Simulation summary

hydroxylated monoclinic HfO2(001), with 7.6 bridging OH per nm², C atom (bonded to H, 2 C and Hf, and to Hf of the surface) of intact adsorbed HfCp(NMe2)3, coverage 0.95 per nm² by r2SCAN ΔSCF on r2SCAN+rVV10 geometries (remark: its lab check passed, but had no case like this; partly dissociated, with a bond stretched by over 18%; at best metastable, as a reacted form is lower) → C 1s BE (vs. E_vac of the adsorbate-free surface, one-point calibration to experiment) 288.67 eV
amorphous Al₂O₃ bearing 7.2 OH groups per square nanometer, C atom (bonded to 3 H and C; one of 12 alike) of intact adsorbed Hf(OtBu)4, θ = 0.45 nm⁻² by r2SCAN ΔSCF on r2SCAN+rVV10 geometries (remark: its lab check passed, but had no case like this; one small patch, and a learned potential made the glass; the surface is metastable, as it has a lower form; partly dissociated, with a bond stretched by over 18%; a bond of the surface opens) → C 1s BE (vs. E_vac of the adsorbate-free surface, one-point calibration to experiment) 289.51 eV
diamond (111) capped by a monolayer of H, one on each top C, surface C atom (bonded to 3 C, and to Mo of the adsorbate; 0.1 Å above the adsorbate-free surface's top heavy atom) beside the adsorbed product of the step C-H* + MoO2Cl2 → C-MoO2Cl* + HCl, θ = 1.14 nm⁻² by r2SCAN ΔSCF on r2SCAN+rVV10 geometries (remark: its lab check passed, but had no case like this; the product may have lower forms) → C 1s BE (vs. E_vac of the adsorbate-free surface, one-point calibration to experiment) 287.98 eV, XPS chemical shift of C 1s from the substrate component -0.22 eV, initial-state part of BE(C 1s) − BE(substrate C 1s) 0.17 eV, core-hole screening contribution to the C 1s BE shift relative to the substrate signal -0.39 eV
surface-hydroxylated m-ZrO₂(1̄11) (4.5 OH_br/nm²), C atom (in C4H13HfN2O; bonded to 3 H and N; one of 4 alike) of the adsorbed product of the step O-Hf(NMe2)3* + H2O → O-Hf(NMe2)2(OH)* + HNMe2 (earlier: Hf(NMe2)4 binds at O-H and loses NMe2 as HNMe2), θ = 0.75 nm⁻² by PBEsol ΔSCF on r2SCAN+rVV10 geometries (remark: its lab check passed, but had no case like this; the product may have lower forms) → C 1s BE (vs. E_vac of the adsorbate-free surface, one-point calibration to experiment) 290.02 eV
H-terminated Ge(100)-(2×1) (one H per dimer atom), C atom (in C4H13N2Si; bonded to 3 H and N; one of 4 alike) of the adsorbed product of the step Ge-H* + SiH(NMe2)3 → Ge-SiH(NMe2)2* + HNMe2, θ = 0.78 nm⁻² by r2SCAN ΔSCF on r2SCAN+rVV10 geometries (remark: its lab check passed, but had no case like this; the product may have lower forms) → C 1s BE (vs. E_vac of the adsorbate-free surface, one-point calibration to experiment) 290.01 eV
bare Si(111), with adatoms and rest atoms (2×2), C atom (bonded to 2 C and O) of intact adsorbed acetylacetone (enol), θ = 0.65 nm⁻² by PBEsol ΔSCF on r2SCAN+rVV10 geometries (remark: the real surface's full reconstruction is left out; at best metastable, as a reacted form is lower; less sure, as electrons probably drifted into a level that the hole pulls down) → C 1s BE (vs. E_vac of the adsorbate-free surface, one-point calibration to experiment) 290.75 eV
clean (111) surface of iridium, C atom (in C2H5Ga; bonded to 3 H and C) of reacted GaEt3 (split into C2H5Ga (on Ir) and 2 × C2H5 (on Ir)), θ = 0.98 nm⁻² by RPBE ΔSCF on r2SCAN+rVV10 geometries (remark: its lab check passed, but had no case like this; other products may be lower; a charge-transfer final state, so the main line may lie higher) → C 1s binding energy (referenced to the Fermi level, calibrated to one measured line) 284.55 eV
hydroxylated wurtzite ZnO(0001) surface with 5.6 OH per nm² in bridge sites, C atom (in C5H15N2Sn; bonded to 3 H and Sn) of the adsorbed product of the step O-H* + SnMe(NMe2)3 → O-SnMe(NMe2)2* + HNMe2, θ = 0.92 nm⁻² by r2SCAN ΔSCF on r2SCAN+rVV10 geometries (remark: its lab check passed, but had no case like this; the slab has an unscreened polarization field; the slab's own field lowers the top's lines by roughly 0.2 eV against the substrate's; the product may have lower forms) → C 1s BE (vs. E_vac of the adsorbate-free surface, one-point calibration to experiment) 286.90 eV
bare (0001)-oriented β-Si₃N₄ surface, C atom (in C2H5Ga; bonded to 3 H and C) of reacted GaEt3 (split into C2H5Ga (on N) and 2 × C2H5 (on Si)), θ = 0.67 nm⁻² by r2SCAN ΔSCF on r2SCAN+rVV10 geometries (remark: its lab check passed, but had no case like this; the surface is metastable, as it has a lower form; other products may be lower) → C 1s BE (vs. E_vac of the adsorbate-free surface, one-point calibration to experiment) 291.26 eV
bare TiN(100), C atom (in C2H5Zn; bonded to 3 H and C) of the adsorbed product of the step ZnEt2 → ZnEt* + Et*, coverage 0.86 per nm² by RPBE ΔSCF on r2SCAN+rVV10 geometries (remark: its lab check passed, but had no case like this; the product may have lower forms) → C 1s binding energy (referenced to the Fermi level, calibrated to one measured line) 285.38 eV
AlN(0001), with three F for every four top Al atoms, C atom (bonded to H and 2 C; C-C 1.39 Å) of intact adsorbed aniline, coverage 1.00 per nm² by PBEsol ΔSCF on r2SCAN+rVV10 geometries (remark: its lab check passed, but had no case like this; the slab has an unscreened polarization field; the slab's own field lowers the top's lines by roughly 0.55 eV against the substrate's; a bond of the surface opens) → C 1s BE (vs. E_vac of the adsorbate-free surface, one-point calibration to experiment) 290.85 eV
bare (112̄0) face of 4H-SiC, C atom (in C2H5; bonded to 3 H and C) of reacted ZnEt2 (split into C2H5Zn (on C and Si) and C2H5 (on Si)), θ = 0.93 nm⁻² by HSE06 ΔSCF on r2SCAN+rVV10 geometries (remark: its lab check passed, but had no case like this; other products may be lower) → C 1s BE (vs. E_vac of the adsorbate-free surface, one-point calibration to experiment) 290.26 eV, XPS chemical shift of C 1s from the substrate component 2.36 eV